- Fe-Pd compound Fe<sub>3</sub>Pd [No. 71]: PBEsol electronic DOS in a window of about ±0.2 eV centered on the Fermi energy 0.820 states/eV per atom, avg. Fermi velocity v<sub>F</sub> 3.296 10⁵ m/s, degree of spin polarisation around E<sub>F</sub> -58.58 %, largest single-site spin moment (m<sub>max</sub>) 2.691 μ_B, orbital part of the moment on the most strongly magnetic element 0.050 μ_B
- Co-Pt-Ni compound Co<sub>2</sub>Pt<sub>2</sub>Ni<sub>3</sub> [No. 12], +2.4% uniaxial deformation along [010], cell otherwise fixed: HSE06 (remark: doubtful: it relaxed to a cell whose proportions differ from the given one's by over 8%) electronic DOS in a window of about ±0.2 eV centered on the Fermi energy 0.281 states/eV per atom, degree of spin polarisation around E<sub>F</sub> -19.62 %, largest single-site spin moment (m<sub>max</sub>) 2.375 μ_B, E<sub>strained</sub> − E<sub>unstrained</sub> 4.757 meV/atom, uniaxial tensile stress (negative in compression) 4.881 GPa